Computed values

[r2SCAN+U] MgNiCoO4 (Imma): magnitude of e²qQ/h at the Ni site = 31.2 MHz, frequency of the uppermost Ni NQR line = 15.7 MHz, main component Vzz of the EFG tensor at Co = 2.51 ×10²¹ V/m², electric field gradient asymmetry η at the cobalt nucleus = 0.08, magnitude of e²qQ/h at the Co site = 25.5 MHz, frequency of the uppermost Co NQR line = 5.46 MHz
[DFT (r2SCAN)] KAlP4O12 (C2/m): magnitude of e²qQ/h at the Al site = 3.54 MHz, frequency of the uppermost Al NQR line = 1.01 MHz
[DFT (r2SCAN)] HfTaNb3 (Cmcm): magnitude of e²qQ/h at the Ta site = 107 MHz, frequency of the uppermost Ta NQR line = 21.2 MHz
[r2SCAN+rVV10] CsKTl2Cl4 (P2/m): magnitude of e²qQ/h at the K site = 0.671 MHz, frequency of the uppermost K NQR line = 0.373 MHz
[DFT (r2SCAN)] ScPd3 (P63/mmc): magnitude of e²qQ/h at the Pd site = 79.3 MHz, frequency of the uppermost Pd NQR line = 23.3 MHz
[DFT (r2SCAN)] ScPd2Ge (Cmcm): magnitude of e²qQ/h at the Pd site = 96.7 MHz, frequency of the uppermost Pd NQR line = 27.5 MHz, main component Vzz of the EFG tensor at Ge = 4.09 ×10²¹ V/m², electric field gradient asymmetry η at the germanium nucleus = 0.56, magnitude of e²qQ/h at the Ge site = 19.4 MHz, frequency of the uppermost Ge NQR line = 3.15 MHz
[DFT (r2SCAN)] Rb3NaTiO4 (P21/c): magnitude of e²qQ/h at the Ti site = 6.84 MHz, frequency of the uppermost Ti NQR line = 1.39 MHz
[DFT (r2SCAN)] RbZn4As2P (P4/mmm): magnitude of e²qQ/h at the Zn site = 14.6 MHz, frequency of the uppermost Zn NQR line = 4.17 MHz, main component Vzz of the EFG tensor at As = -0.52 ×10²¹ V/m², electric field gradient asymmetry η at the arsenic nucleus = 0.00, magnitude of e²qQ/h at the As site = 3.87 MHz, frequency of the uppermost As NQR line = 1.94 MHz
[DFT (r2SCAN)] Sr2Pt2Ge (C2/c): magnitude of e²qQ/h at the Ge site = 9.31 MHz, frequency of the uppermost Ge NQR line = 1.52 MHz
[DFT (r2SCAN)] BaCaAuSi3 (Fmmm): magnitude of e²qQ/h at the Ca site = 0.677 MHz, frequency of the uppermost Ca NQR line = 0.143 MHz
[DFT (r2SCAN)] CsBaPaO4 (I4mm): magnitude of e²qQ/h at the Ba site = 42.2 MHz, frequency of the uppermost Ba NQR line = 21.1 MHz, main component Vzz of the EFG tensor at Pa = -10.9 ×10²¹ V/m², electric field gradient asymmetry η at the protactinium nucleus = 0.00
[DFT (r2SCAN)] ScZrMnNi3 (R3m): magnitude of e²qQ/h at the Zr site = 7.79 MHz, frequency of the uppermost Zr NQR line = 2.34 MHz, main component Vzz of the EFG tensor at Mn = -3.37 ×10²¹ V/m², electric field gradient asymmetry η at the manganese nucleus = 0.00, magnitude of e²qQ/h at the Mn site = 26.9 MHz, frequency of the uppermost Mn NQR line = 8.08 MHz
[DFT (r2SCAN)] BaZrMoN4 (P21/m): magnitude of e²qQ/h at the Zr site = 39.9 MHz, frequency of the uppermost Zr NQR line = 11.9 MHz, main component Vzz of the EFG tensor at Mo = -12.4 ×10²¹ V/m², electric field gradient asymmetry η at the molybdenum nucleus = 0.24, magnitude of e²qQ/h at the Mo site = 6.59 MHz, frequency of the uppermost Mo NQR line = 1.95 MHz
[r2SCAN+rVV10] baria (P63/mmc): magnitude of e²qQ/h at the O site = 0.227 MHz, frequency of the uppermost O NQR line = 0.068 MHz
[DFT (r2SCAN)] VMn2CoIr2Ga2 (P-4m2): magnitude of e²qQ/h at the Mn site = 3.51 MHz, frequency of the uppermost Mn NQR line = 0.936 MHz, main component Vzz of the EFG tensor at Co = 0.39 ×10²¹ V/m², electric field gradient asymmetry η at the cobalt nucleus = 0.00, magnitude of e²qQ/h at the Co site = 3.93 MHz, frequency of the uppermost Co NQR line = 0.841 MHz
[DFT (r2SCAN)] CaMgAu (Pnma): magnitude of e²qQ/h at the Mg site = 2.71 MHz, frequency of the uppermost Mg NQR line = 0.805 MHz